Calculated properties

A substitutional Na impurity at the Sr site (site 2 of 3) in Sr3Mn2FeO9 (P3m1, no. 156) (1 in every 9 substituted) was studied in HSE06 (remark: doubtful: it includes the strain energy of another functional's geometry), where its ΔE_sub equals 4.87 eV.
Within optB88-vdW, a V4W5(010) slab (C2/m, no. 12) (8.6 Å thick film) is found to have a calculated E_g of 0.00 eV.